DFT results

Task: estimate the rev-vdW-DF2 result for the band of the symmetric Si-O stretch of O bonded to C and Si (mixed with the skeletal bend at Si bonded to C and three O; the higher in wavenumber of 2 such; one mode per cell) at the reacting site after the step O-H* + SiPh(OMe)3 → O-SiPh(OMe)2* + MeOH on α-cristobalite SiO2(101) slab bearing 4.9 single silanols (≡Si-OH) per square nanometer of surface (cell covering 1.6 square nanometres) (remark: such values missed their lab check in r2SCAN+rVV10; the product may have lower forms).
Answer: harmonic wavenumber 757 cm-1

Q: What does r2SCAN-D4//PBE0-D3(BJ) give for the gas-phase reaction PBr3 → PBr2 + Br?
A: The bond dissociation enthalpy at 298 K is 249.1 kJ/mol.

Task: estimate the r2SCAN + transition-state theory result for O-site vacancy in 1:5 In:Ga amorphous oxide (cation atomic ratio) (simulation cell of 180 atoms, sample ID 5) (remark: a learned potential made the glass; not checked against measurements).
Answer: log10 of the defect's diffusivity in cm²/s (at 100 °C, Fermi level at the conduction band minimum, with trapping at charge 0) -20.3, log10 of the defect's diffusivity in cm²/s (at 200 °C, Fermi level at the conduction band minimum, with trapping at charge 0) -16.4, log10 of the defect's diffusivity in cm²/s (at 300 °C, Fermi level at the conduction band minimum, with trapping at charge 0) -13.8 and log10 of the defect's diffusivity in cm²/s (at 400 °C, Fermi level at the conduction band minimum, with trapping at charge 0) -12.0

Task: estimate the RPBE//rev-vdW-DF2 result for the reaction Co(iPr-amd)* → Co* + iPr-amd* on Si-terminated CoSi2(111) (iPr-amd: N,N'-diisopropylacetamidinate) (remark: the saddle has no imaginary mode on a rigid slab).
Answer: activation barrier from the adsorbed reactant 1.44 eV